Simulation summary

compound	symmetry	system	theory	remark	result
beta-AgVO3	Cm	C on O's site, site 2a at 0.43 0 0.85	DD-RSH-CAM	-	transition level above valence band (+4/+3) 0.35 eV
AlGaP2	I-42d	interstitial Al (Al_i)	HSE06 hybrid DFT	-	transition level above valence band (+3/+1) 0.75 eV; transition level below conduction band (+3/+1) 1.53 eV
diamond-cubic Ge	Fd-3m	interstitial W	HSE06 hybrid DFT	-	transition level above valence band (+2/+1) 0.04 eV; transition level below conduction band (+2/+1) 0.72 eV; transition level above valence band (+1/0) 0.41 eV; transition level below conduction band (+1/0) 0.36 eV
CoTa2V3	R-3m	-	r2SCAN meta-GGA	-	spin wave stiffness 491 meV Å²; exchange stiffness 3.5 pJ/m
Ba6NRh	C2/m	-	r2SCAN+rVV10	-	resistivity times mean free path along worst axis 128 ×10⁻¹⁶ Ω m²
Lu2O6W	P2_12_12_1	W vacancy (VW), growth conditions most conducive to defect formation	r2SCAN with HSE06 band edges	-	formation energy with Fermi level at valence band top (charge +1) 5.74 eV; formation energy with Fermi level at valence band top (charge 0) 8.49 eV; formation energy with Fermi level at valence band top (charge -1) 9.50 eV; formation energy with Fermi level at valence band top (charge -3) 14.11 eV; formation energy with Fermi level at valence band top (charge -4) 16.89 eV; formation energy with Fermi level at valence band top (charge -5) 20.74 eV
Si-III	-	holes	HSE06 with spin–orbit coupling	-	Seebeck coefficient at 600 K (doping 1e+18 per cm³) 7 μV/K; Seebeck coefficient at 600 K (doping 1e+19 per cm³) 28 μV/K; Seebeck coefficient at 600 K (doping 1e+20 per cm³) 130 μV/K; Seebeck coefficient at 600 K (doping 1e+21 per cm³) 53 μV/K
HfIrPt	Cmcm	193Ir Mössbauer spectrum	r2SCAN meta-GGA	-	quadrupole splitting (Ir) 3.57 mm/s; field gradient Vzz (Ir) 20.3 ×10²¹ V/m²; field gradient's asymmetry (Ir) 0.96
VMnGa2	P4/mmm	-	r2SCAN with spin–orbit coupling	-	magnetic anisotropy constant -0.17 MJ/m³; magnetic anisotropy energy -0.059 meV per magnetic atom
Al4CaPt	Cmcm	-	r2SCAN meta-GGA	-	field gradient Vzz (Pt) 7.13 ×10²¹ V/m²; field gradient's asymmetry (Pt) 0.28
Au2Zn9Zr3	Immm	197Au Mössbauer spectrum	r2SCAN meta-GGA	-	quadrupole splitting (Au) -1.52 mm/s; field gradient Vzz (Au) -14.3 ×10²¹ V/m²; field gradient's asymmetry (Au) 0.16
Ag2PbGeS4	Ama2	-	r2SCAN with spin–orbit coupling	The undoped crystal's own electrons and holes change the coefficient by 10 μV/K or more up to 10¹⁸ per cm³ at 900 K, and the second set's often at heavier doping and lower temperature too. Those values hang on the gap, and on giving electrons and holes the same relaxation time. r2SCAN usually makes a gap too narrow	undoped Seebeck coefficient (600 K) 2 μV/K